Simulation summary

| Crystal | Case | Method | Remark | Result |
|---|---|---|---|---|
| aqueous cleavage of the Si-O bond of Si(OH)2-O in the ring Si(OH)2O(Si(OH)2O)3 (a cluster model of SiO2) by OH⁻ | 3 further explicit waters, etchant at 1 mol/L, associative path | PBE0-D3(BJ)/SMD//B3LYP-D4 | this method missed its lab check | largest free energy barrier at 25 °C measured from the reactants or any preceding minimum 60.1 kJ mol⁻¹; per-bond log10 TST rate (rate in s⁻¹) for 1 M etchant at T = 25 °C 2.3 |
| aqueous cleavage of the Si-O bond of Si((CH2)3NH2)(OH)2-OSiH3 (a cluster model of a low-k film or a silane's monolayer) by HF | 3 further explicit waters, etchant at 1 mol/L, associative path | r2SCAN-D4/SMD//B3LYP-D4 | this method missed its lab check | largest free energy barrier at 25 °C measured from the reactants or any preceding minimum 54.5 kJ mol⁻¹; per-bond log10 TST rate (rate in s⁻¹) for 1 M etchant at T = 25 °C 3.3 |
| the aqueous cleavage of the Ge-Si bond of Ge(GeH3)2(OH)-SiH3 (a cluster model of SiGe) by F⁻ | 3 further explicit waters, etchant at 1 mol/L, direct path with no adduct | ωB97M-V/SMD//B3LYP-D4 | this method missed its lab check; ωB97M-V's barriers for Ge and SiGe are far above those from measured etch rates | largest free energy barrier at 25 °C measured from the reactants or any preceding minimum 141.0 kJ mol⁻¹; per-bond log10 TST rate (rate in s⁻¹) for 1 M etchant at T = 25 °C -11.9; log_10 of the second-order transition-state theory rate constant per bond in M⁻¹ s⁻¹ (25 °C, dilute limit) -11.9 |
| aqueous-phase Si–O bond cleavage by H2O in a Si(CH3)(OH)2-OSi(OH)3 cluster model of low-k organosilicate glass | 3 further explicit waters, in pure water, associative path | LC-ωPBE-D3(BJ)/SMD//B3LYP-D4 | this method missed its lab check | largest free energy barrier at 25 °C measured from the reactants or any preceding minimum 102.0 kJ mol⁻¹; log10 of the Eyring rate constant per bond (s⁻¹) in pure water at 25 °C -5.1 |
| HBr-mediated Sn–O bond scission in aqueous Sn(CH3)(OH)2-OSn(OH)2CH3 (a molecular model of a tin-oxo photoresist) | 3 further explicit waters, etchant at 1 mol/L, its parts already together, a path on which the metal first binds the new group | ωB97M-V/SMD//B3LYP-D4 | this method missed its lab check; rough, as its top isn't a saddle; the metal has fewer neighbors than in many solids, so may react far more easily than its film; the metal may hold too few waters; ωB97M-V's barriers on metals are below measured ones; forms with a further bridge, which can be much lower, were left out | largest free energy barrier at 25 °C measured from the reactants or any preceding minimum 44.8 kJ mol⁻¹; log10 of the Eyring rate constant per bond (s⁻¹) at 25 °C and 1 M preassociated etchant 4.9 |
| reaction in which HOCl oxidizes the Si-Si bond of the silicon model cluster Si(OH)3-SiH3 in water | 3 further explicit waters, etchant at 1 mol/L, an alternative to the lowest path found, multistep oxidation | ωB97M-V/C-PCM//B3LYP-D4 | this method missed its lab check | largest free energy barrier at 25 °C measured from the reactants or any preceding minimum 86.6 kJ mol⁻¹ |
| the aqueous oxidation of the Ge-Si bond of Ge(SiH3)(OH)2-SiH3 (a cluster model of SiGe) by HO2⁻ | 3 further explicit waters, etchant at 1 mol/L, an alternative to the lowest path found, multistep oxidation | ωB97M-V/SMD//B3LYP-D4 | this method missed its lab check; ωB97M-V's barriers for Ge and SiGe are far above those from measured etch rates | largest free energy barrier at 25 °C measured from the reactants or any preceding minimum 25.9 kJ mol⁻¹ |
| the aqueous cleavage of the Si-Ge bond of Si(GeH3)(OH)2-GeH3 (a cluster model of SiGe) by acid hydrolysis with H3O⁺ | 3 further explicit waters, etchant at 1 mol/L, an alternative to the lowest path found, associative path | LC-ωPBE-D3(BJ)/SMD//B3LYP-D4 | this method missed its lab check; a structure keeps a stray imaginary mode; probably too high, as the hydronium must stay beside the bond; ωB97M-V's barriers for Ge and SiGe are far above those from measured etch rates | largest free energy barrier at 25 °C measured from the reactants or any preceding minimum 149.7 kJ mol⁻¹ |
| aqueous cleavage of the Si-O bond of Si(OSi(OH)3)(OH)2-OSi(OH)3 (a cluster model of SiO2) by HF with H3O⁺ | 3 further explicit waters, etchant at 1 mol/L, its parts already together, associative path | ωB97M-V/C-PCM//B3LYP-D4 | this method missed its lab check | largest free energy barrier at 25 °C measured from the reactants or any preceding minimum 58.5 kJ mol⁻¹; log10 of the Eyring rate constant per bond (s⁻¹) at 25 °C and 1 M preassociated etchant 2.5 |
| OH⁻ attack on SiH2(SiH3)–Cl (molecular model of silicon after a halogen etch) in water with rupture of the Si–Cl bond | 3 further explicit waters, etchant at 1 mol/L, direct path with no adduct | ωB97M-V/SMD//B3LYP-D4 | this method missed its lab check; rough, as its top isn't a saddle | largest free energy barrier at 25 °C measured from the reactants or any preceding minimum 28.9 kJ mol⁻¹; per-bond log10 TST rate (rate in s⁻¹) for 1 M etchant at T = 25 °C 7.7 |
| aqueous cleavage of the Si-Si bond of Si(SiH3)(PH2)(OH)-SiH3 (a cluster model of silicon with phosphorus) by water | 3 further explicit waters, in pure water, associative path | ωB97M-V/C-PCM//B3LYP-D4 | this method missed its lab check | largest free energy barrier at 25 °C measured from the reactants or any preceding minimum 117.7 kJ mol⁻¹; log10 of the Eyring rate constant per bond (s⁻¹) in pure water at 25 °C -7.8 |
| the aqueous cleavage of the Ge-N bond of Ge(OH)3-NHGe(OH)3 (a cluster model of the oxidised surface of a nitride of Ge) by OH⁻ | 3 further explicit waters, etchant at 1 mol/L, associative path | r2SCAN-D4/SMD//B3LYP-D4 | this method missed its lab check | largest free energy barrier at 25 °C measured from the reactants or any preceding minimum 17.7 kJ mol⁻¹; per-bond log10 TST rate (rate in s⁻¹) for 1 M etchant at T = 25 °C 9.7 |